crystal & functional & remark & incremental formation energy per atom of layer 1 vs. unstrained bulk metal (negative values indicate wetting) [eV] & layer-resolved formation energy per atom, ML 2, relative to unstrained bulk metal [eV] & layer-resolved formation energy per atom, ML 3, relative to unstrained bulk metal [eV] & surface energy change Δγ at 1 ML, with the film metal referenced to its bulk [J/m2] & energy released per atom on forming the first monolayer from free gas-phase atoms (positive if exothermic) [eV] & energy per atom to bury the first monolayer beneath the top substrate layer [eV] \\
\hline
Cu on Mo(110) in pseudomorphic registry & DFT (PBEsol) & the same calculation in r2SCAN+rVV10 missed its lab check on wetting & -0.20 & 0.14 & 0.18 & -0.46 & 4.27 & 1.09 \\
V on Au(100) in pseudomorphic registry & r²SCAN+rVV10 & this method missed its lab check on wetting & 0.66 & 0.11 & -0.08 & 1.25 & 4.25 & -0.97 \\